Calculated properties

CsH2I (Pmmn)
functional: PBEsol+D3
remark: doubtful
directionally averaged hole effective mass (harmonic mean): 1.476 m_0

BaSr2CaSe4 (barium strontium calcium selenide) (P2/m)
functional: GLLB-SC
directionally averaged hole effective mass (harmonic mean): 0.537 m_0

Be2ZnCdS4 (beryllium zinc cadmium sulfide) (Pc)
functional: r2SCAN
directionally averaged hole effective mass (harmonic mean): 0.583 m_0

HfTi3Sn2C6 (P3m1)
functional: r2SCAN
directionally averaged hole effective mass (harmonic mean): 0.643 m_0

SnGe2S6 (C2/c)
functional: PBEsol
remark: doubtful
directionally averaged hole effective mass (harmonic mean): 1.012 m_0

BeCd2HgSe4 (Pmm2)
functional: r2SCAN
remark: doubtful
directionally averaged hole effective mass (harmonic mean): 0.257 m_0

Zn3MoO6 (zinc molybdenum oxide) (R3)
functional: PBEsol
directionally averaged hole effective mass (harmonic mean): 0.962 m_0
G_Hill: 33.08 GPa
Young's modulus E in the Hill approximation: 90.02 GPa
elastic tensor component C11: 202.3 GPa
elastic tensor component C12: 102.1 GPa

Cd8S5Te3 (P3m1)
functional: EV93
directionally averaged hole effective mass (harmonic mean): 0.348 m_0

LiTaSe3 (lithium tantalum selenide) (R3c)
functional: r2SCAN
directionally averaged hole effective mass (harmonic mean): 0.529 m_0

SbTaO4 (Cmc21)
functional: MVS
directionally averaged hole effective mass (harmonic mean): 2.286 m_0

RbKLi2Te2 (rubidium potassium lithium telluride) (P4mm)
functional: GAM
remark: doubtful
directionally averaged hole effective mass (harmonic mean): 0.933 m_0

AgInS2O8 (C2/m)
functional: HSE06
remark: doubtful
directionally averaged hole effective mass (harmonic mean): 3.860 m_0

Al2AsP (R3m)
functional: LDA
directionally averaged hole effective mass (harmonic mean): 0.309 m_0

Zn2Si2P2SbAs (C2)
functional: PBEsol
directionally averaged hole effective mass (harmonic mean): 0.216 m_0
G_Hill: 44.59 GPa
Young's modulus E in the Hill approximation: 112.0 GPa
highest Γ-point phonon frequency of the simulation cell: 438.9 cm⁻¹
mixing enthalpy with respect to I212121 ZnSiPAs and I212121 ZnSiPSb: 3.666 meV/atom
Voigt-Reuss-Hill Poisson ratio ν_VRH: 0.256

KNaCs2Se2 (potassium sodium cesium selenide) (P4mm)
functional: r2SCAN+D3(BJ)
directionally averaged hole effective mass (harmonic mean): 1.703 m_0
optical transition energy (median): 5.419 eV

AlGaSeS (Pm)
functional: LDA
directionally averaged hole effective mass (harmonic mean): 0.362 m_0
highest Γ-point phonon frequency of the simulation cell: 431.9 cm⁻¹
mixing enthalpy with respect to P2/m Ga2SeS and P2/m Al2SeS: -21.41 meV/atom